r2SCAN+rVV10 predicts that P63/mmc Tl(10-11) on Immm Rb2PtS2(011) has a closest atomic contact across the interface of 3.05 angstrom and an interface dipole Δ of 1.65 eV. r2SCAN+rVV10 predicts that a GaP(110)/BAs(110) stack has an interfacial work of separation of 1.37 J m-2, a closest atomic contact across the interface of 1.97 angstrom and an interface dipole Δ of -0.402 eV. r2SCAN+rVV10 predicts that R-3m PdCoO2(01-15) on R-3m Bi2Se3(0001) has a closest atomic contact across the interface of 2.35 angstrom and an interface dipole Δ of -0.897 eV. r2SCAN+rVV10 with HSE06 band edges gives Pnnm CaCl2(010) on P63/mmc MoTe2(0001), fit 2 a valence band discontinuity ΔEv (positive if higher in CaCl2) of -3.26 eV and a conduction band discontinuity ΔEc (positive if higher in CaCl2) of 2.57 eV. r2SCAN+rVV10 with HSE06 band edges predicts that hexagonal BN(0001) grown on IrF3(0001) has a valence band discontinuity ΔEv (positive if higher in BN) of -0.592 eV and a conduction band discontinuity ΔEc (positive if higher in BN) of 1.69 eV. r2SCAN+rVV10 with HSE06 band edges gives RbBr(100) grown on CsPbF3(100) a valence band discontinuity ΔEv (positive if higher in RbBr) of -1.54 eV and a conduction band discontinuity ΔEc (positive if higher in RbBr) of 1.06 eV. r2SCAN with HSE06 band edges predicts that a-ZrO2 covered by Nb3W (remark: a learned potential made the glass; doubtful) has a p-type barrier height of 3.97 eV. r2SCAN+rVV10 with HSE06 band edges predicts that P-3m1 Sb2Te(0001) on P6322 BaAl2O4(0001) (remark: this method failed a lab check: a barrier's change between two metals on one substrate) has an n-type barrier height of 3.22 eV and a p-type barrier height of 2.42 eV. r2SCAN+rVV10 gives a PdSe(110)/TmN(100) stack an interfacial work of separation of 0.452 J m-2, a closest atomic contact across the interface of 2.94 angstrom and an interface dipole Δ of 1.20 eV. r2SCAN+rVV10 with HSE06 band edges predicts that Cu(100) deposited on LuN(100) (remark: this method failed a lab check: a barrier's change between two metals on one substrate) has an n-type barrier height of 0.00940 eV and a p-type barrier height of 1.05 eV. r2SCAN+rVV10 gives a SiC(110) [F-43m]/SrMg2As2(0001) stack an interfacial work of separation of 1.27 J m-2, a closest atomic contact across the interface of 2.08 angstrom and an interface dipole Δ of 2.15 eV. r2SCAN+rVV10 with HSE06 band edges gives Na(110) deposited on CuAlS2(110) (remark: this method failed a lab check: a barrier's change between two metals on one substrate) an n-type barrier height of 1.21 eV and a p-type barrier height of 1.93 eV. r2SCAN+rVV10 gives an In(110)/YRh2(100) stack an interfacial work of separation of 2.99 J m-2, a closest atomic contact across the interface of 2.60 angstrom and a contact potential Vc of 0.381 eV. r2SCAN+rVV10 predicts that a FeCo(110)/Ba2MgWO6(110) stack (remark: this method failed a lab check: work of separation) has an interfacial work of separation of 1.49 J m-2. r2SCAN with HSE06 band edges gives TiSi2 on InP(110) (remark: this method failed a lab check: a barrier's change between two contacts on one III–V crystal; this method failed a lab check: a barrier's change between two nitrides or other such compounds on Si or Ge) an n-type barrier height of 0.225 eV and a p-type barrier height of 1.11 eV. dielectric-dependent PBE0 gives a-Ge0.7Zr0.3O2 deposited on 4H-SiC (remark: a learned potential made the glass) a calculated Eg (insulator) of 6.34 eV.